Calculated properties

Crystal, Symmetry, Functional, Remark, Enthalpy of formation [eV/atom]
Ir₃Cr, Pmmn, OFR2, doubtful: it includes the strain energy of another functional's geometry, -0.18
ordered YCu₄Al₀.₅Ga₁.₅, P4̄m2, r2SCAN meta-GGA, -, -0.32